Calculated properties

With transition-state theory on RPBE//r2SCAN+rVV10, we obtain for the reaction GeH3SiH3(g) → GeH3* + SiH3* (dissociative adsorption) at the two atoms of one dimer (bare Si and bare Si) on otherwise H-terminated Si(001)-(2×1) (calculated in a cell of 2.36 square nanometers) (remark: r2SCAN+rVV10 missed its lab check on barriers; a lower path may exist) a log10 of the number of barrier crossings per second per free site from the gas at 1 Torr and 400 °C of -5.5, a log10 of the number of barrier crossings per second per free site from the gas at 1 Torr and 600 °C of -3.8, a log10 of the number of barrier crossings per second per free site from the gas at 1 Torr and 800 °C of -2.6 and a log10 of the number of barrier crossings per second per free site from the gas at 1 Torr and 1000 °C of -1.8.
Calculations on the etch step (*Ge)(*GeH)GeF2 + HCl(g) → (*GeH)GeClF2 + *GeH (HCl breaking the Ge-Ge back bond; once the site has reacted with 1 HF) on H-Ge(110) surface with each top Ge atom singly terminated (computational cell spanning 1.36 nm² in the surface plane) with transition-state theory on rev-vdW-DF2//r2SCAN+rVV10 (remark: r2SCAN+rVV10 missed its lab check on barriers) yield a decadic logarithm of the barrier-crossing frequency per vacant site in s⁻¹ from the gas at 1 Torr and 25 °C of -19.4, a decadic logarithm of the barrier-crossing frequency per vacant site in s⁻¹ from the gas at 1 Torr and 250 °C of -9.8, a decadic logarithm of the barrier-crossing frequency per vacant site in s⁻¹ from the gas at 1 Torr and 600 °C of -4.6, a decadic logarithm of the barrier-crossing rate constant in s⁻¹ from the adsorbed state at 25 °C of -13.7 and a decadic logarithm of the barrier-crossing rate constant in s⁻¹ from the adsorbed state at 250 °C of -2.6.
Calculations on the reaction Y-O-H* + GaMe3 → Y-O-GaMe2* + CH4 (next cycle's ligand exchange; following O-H* + YCp3 → O-Y(C5H5)2* + CpH and then O-Y(C5H5)2* + H2O → O-Y(C5H5)(OH)* + CpH and then O-Y(C5H5)(OH)* + H2O → O-Y(OH)2* + CpH; the grafted Y is bonded to three O and one OH of the surface) on OH-terminated α-cristobalite SiO2(101) with 4.9 OH nm⁻² as single silanols (calculated in a cell of 1.63 square nanometers) with transition-state theory on rev-vdW-DF2//r2SCAN+rVV10 (remark: r2SCAN+rVV10 missed its lab check on barriers; a surface group had already gained or lost an atom, unlike in the equation; the starting fragment isn't quite the equation's) yield a log10 of the number of barrier crossings per second per free site from the gas at 1 Torr and 200 °C of -0.4, a log10 of the number of barrier crossings per second per free site from the gas at 1 Torr and 300 °C of -0.3, a log10 of the number of barrier crossings per second per free site from the gas at 1 Torr and 400 °C of -0.2, a decadic logarithm of the unimolecular rate constant (s⁻¹) for reaction of the adsorbed complex at 100 °C of -2.6, a decadic logarithm of the unimolecular rate constant (s⁻¹) for reaction of the adsorbed complex at 200 °C of 0.8 and a decadic logarithm of the unimolecular rate constant (s⁻¹) for reaction of the adsorbed complex at 300 °C of 3.0.